DFT results

TiNbN2 in C2/m, monoclinic by r2SCAN => modulus of elasticity in shear 171 GPa, Young's modulus E 433 GPa
RbMnZnAs2 in I-4m2, tetragonal, transition: Curie by r2SCAN => magnetic energy difference E_disordered − E_ordered 144 meV per spin, retention of local moment size upon spin disordering 98 %, pressure difference Δp (magnetically disordered minus ordered) -0.1 GPa
PdSn2 in F-43m, cubic by r2SCAN => net magnetic moment μ 0.00 μB per atom
Fe10Al in I4/mmm, tetragonal by r2SCAN => E_form -0.05 eV per atom